Simulation summary

Formula  Space group  Method  Result
VHf5Sb2  I4/mcm, #140  DFT-r2SCAN  lightness in the CIE L*a*b* color space 76; a* value 2; CIE b* 2; metric chroma C*ab 3
Al5AuNi4  P4/mmm, #123  DFT-r2SCAN  ΔHf -0.6 eV/atom